First-principles data

The (11-23) surface of Hg5Bi2 (space group R-3m) was studied in r2SCAN+D4, where its vacuum work function equals 4.14 eV.
The (100) surface of orthorhombic calcium ferrate(IV) was studied in r2SCAN meta-GGA, where its vacuum work function equals 5.64 eV.
Ag1 Al4 Si2 Sr1(10-14) (space group R-3m) was studied in r2SCAN meta-GGA, where its vacuum work function equals 3.84 eV.
Within r2SCAN+rVV10, In5 Sb1 Te4(112) (space group I4/mmm) is found to have a vacuum work function of 4.49 eV.
Within r2SCAN meta-GGA, the (211) surface of ScFe3Co4 (space group Im-3m) is found to have a vacuum work function of 4.06 eV.
The (012) surface of PtTe8 (space group Fmmm) was studied in r2SCAN+rVV10, where its vacuum work function equals 4.73 eV.
Within r2SCAN meta-GGA, O1 Sc6 Sn2(02-21) (space group P-3m1) is found to have a vacuum work function of 3.37 eV.
Within r2SCAN meta-GGA, the (111) surface of RuPtAl2 (space group P4/mmm) is found to have a vacuum work function of 4.88 eV.
Within GGA-PBEsol, B1 Hf5 Ir3(10-11) (space group P6_3/mcm) is found to have a vacuum work function of 3.75 eV.
Al3 Hf2 Ir1(101) (space group P2_1/m) was studied in r2SCAN meta-GGA, where its vacuum work function equals 4.27 eV.
Within r2SCAN meta-GGA, Al6 Hf1 Zr1(114) (space group I4/mmm) is found to have a vacuum work function of 4.06 eV.
Within r2SCAN meta-GGA, the (010) surface of Cu2SCl (space group Pmn21) is found to have a vacuum work function of 5.85 eV.
Within r2SCAN meta-GGA, Al1 Si2(103) (space group I4_1/amd) is found to have a vacuum work function of 4.82 eV.
Within r2SCAN meta-GGA, the (103) surface of ZrNb2C3 (space group Immm) is found to have a vacuum work function of 3.40 eV.
C3 Nb2 Ti1(010) (space group Immm) was studied in r2SCAN meta-GGA, where its vacuum work function equals 3.62 eV.
Within r2SCAN meta-GGA, Al2 Ca1 Ge2(01-11) (space group P-3m1) is found to have a vacuum work function of 3.56 eV.